Crystal; Case; Theory; Remark; Defect formation energy at the boundary minus that of the same defect in bulk MoSi₂ [eV]
diffusion of the Mo self-interstitial along the (112)[1-10] symmetric tilt grain boundary in C11b MoSi2; -; RPBE; not checked against measurements; -5.66
diffusion of the Mo self-interstitial along the coincidence interface of tetragonal MoSi2(110) with Si-terminated 3C-SiC(111); 4:9 lattice match, 0.1° rotation, strains of -2% and -2.3% in SiC; DFT-PBEsol; "the same calculation in r2SCAN missed its lab check; an idealized interface; the defect's lowest form includes an antisite, and might come apart"; -5.10